Calculated properties

Formula & Symmetry & experimental value & Method & Remark & Electron effective mass m* [m0] \\
\hline
Al₇Ga₂P₃As₆ & Cm & - & DFT (r2SCAN) & doubtful & 0.33 \\
arsenic(III) selenide (As₂Se₃) & C2/m & As2Se3 (phase not stated): electron mass 0.36 m_e & PBE+D3 & - & 0.21 \\
Al₄As₂PSb & Cm & - & WC & doubtful & 0.32 \\
InAlO₃ & C2/m & - & DFT (r2SCAN) & - & 0.31 \\
t-elemental selenium & - & - & PBE+D3(BJ) & - & 0.09 \\
Sc4InN5 & I4/m & - & DFT (LDA) & - & 0.57 \\
Cd₂ZrTiO₆ & R3 & - & DFT-PBEsol & - & 0.46 \\
GeBi₂Te₄ & R3m & - & vdW-DF2 & doubtful & 0.37 \\